Q: What does r²SCAN+U give for CrMnO6Te in Pc?
A: The density is 5.75 g/cm³ and the energy above competing phases is 14 meV/atom.